DFT results

Crystal	Functional	Remark	log10 of the compensating charge concentration in cm⁻³
gallium-doped Ge–10% Si alloy grown at 800 °C with a dopant concentration of 10^20 cm⁻³	VASP (PBEsol)	an upper limit	12